Simulation summary

DD-RSH-CAM predicts that the N(F) defect in fluorite calcium fluoride has a shortest N–F separation, defect charge +4 of 1.32 Å, a Δr(N) from the lattice site, q = +4 of 0.36 Å, a shortest N–F separation, defect charge +3 of 1.31 Å, a Δr(N) from the lattice site, q = +3 of 0.17 Å, a shortest N–F separation, defect charge +2 of 1.42 Å and a Δr(N) from the lattice site, q = +2 of 0.39 Å.